ordered Hg0.75Cd0.25Sb (Pc) was studied in DFT (r2SCAN), where its formation energy equals 0.00 eV per atom. TiMgLi2O4 (Pna21) was studied in DFT (r2SCAN), where its formation energy equals -2.85 eV per atom. AlNiGe (I4/mmm) was studied in DFT (r2SCAN), where its formation energy equals -0.32 eV per atom. Within optB86b-vdW, Nd2N (R-3m) is found to have a formation energy of -0.98 eV per atom. LaYBrCl2 (C2/m) was studied in DFT (r2SCAN), where its formation energy equals -2.05 eV per atom. Lu6Sr2O11 (Fdd2) was studied in hybrid DFT (HSE06), where its formation energy equals -3.43 eV per atom. Na2Dy2O9P2 (I-42m) was studied in DFT (r2SCAN), where its formation energy equals -2.92 eV per atom. BaCu2As2 (I4/mmm) was studied in DFT (r2SCAN), where its formation energy equals -0.62 eV per atom. Within DFT (r2SCAN), Hg2Cs2I5Br (C2) (spin-paired calculation) is found to have a formation energy of -0.95 eV per atom. ReMoKO6 (P4mm) was studied in DFT (r2SCAN), where its formation energy equals -2.01 eV per atom. MoSi2N4 (P-6m2) was studied in hybrid DFT (HSE06), where its formation energy equals -1.00 eV per atom. CuLuRaSe3 (C2/m) was studied in DFT (r2SCAN), where its formation energy equals -1.60 eV per atom. Os2Sc (Fd-3m) was studied in DFT (r2SCAN), where its formation energy equals -0.35 eV per atom. B33 NiTi was studied in DFT (r2SCAN), where its formation energy equals -0.40 eV per atom. Experiment gives NiTi (B2, Pm-3m) a formation enthalpy of -67 kJ/mol. Within r²SCAN+rVV10, NbBr4 (Cc) is found to have a formation energy of -1.01 eV per atom. Within DFT (r2SCAN), SnCdBa (P-62m) is found to have a formation energy of -0.57 eV per atom. Within r²SCAN+U, Co2BaKO4 (I-4) is found to have a formation energy of -1.74 eV per atom. Within DFT (PBE), PbCs2Se2 (C2/m) is found to have a formation energy of -0.91 eV per atom. TcMnO3 (C2/c) was studied in r²SCAN+U, where its formation energy equals -1.79 eV per atom. Hg2Cs3Cl7 (Amm2) was studied in hybrid DFT (HSE06), where its formation energy equals -1.43 eV per atom. Within r²SCAN+U, VKO2 (Pbca) is found to have a formation energy of -2.16 eV per atom. Bi8Mg11 (P-3m1) was studied in DFT (PBE), where its formation energy equals -0.17 eV per atom. MoNbSi4 (P6422) was studied in DFT (r2SCAN), where its formation energy equals -0.47 eV per atom. V2CuO4 (Fd-3m) was studied in DFT (PBE), where its formation energy equals -1.86 eV per atom. Within DFT (PBE), Au2BaS2 (I41/amd) is found to have a formation energy of -0.97 eV per atom. Within rev-vdW-DF2, KAuTe2 (C2/m) is found to have a formation energy of -0.40 eV per atom. Within DFT (PBE), In2Pt4Eu3 (C2/c) is found to have a formation energy of -0.84 eV per atom. PbLi2F6 (P-31m) was studied in r²SCAN+rVV10, where its formation energy equals -2.67 eV per atom. LaPO4 (I41/a) was studied in DFT (r2SCAN), where its formation energy equals -3.24 eV per atom. In the lab, LaPO4 (monoclinic, P21/c) shows a formation enthalpy of -1912.5 kJ/mol (298 K). Within r²SCAN+U, Cr2RbF7 (Pmc21) is found to have a formation energy of -3.08 eV per atom. Within r²SCAN+U, VOCl (Pmmn) is found to have a formation energy of -2.10 eV per atom. In the lab, it shows a formation enthalpy of -607 kJ/mol (298.15 K). Within DFT (r2SCAN), LuMn4Ge2 (P42/mnm) is found to have a formation energy of -0.41 eV per atom.